DFT results

| compound | space group | case | method | remark | E_surf [J/m²] |
|---|---|---|---|---|---|
| tetragonal Ru2Si2Zr(100) surface | I4/mmm, no. 139 | 8.1 Å thick film | HSE06 | doubtful: it includes the strain energy of another functional's geometry | 2.70 |